DFT results

Co(iPr-amd)2 adsorbed on Si-terminated CoSi2(111) precovered with 6.1 Co per nm², 1.49 nm² cell, iPr-amd: N,N'-diisopropylacetamidinate | rev-vdW-DF2 (remark: the program warned about an electronic state) | maximum Co-N bond length within the adsorbate: 2.21 Å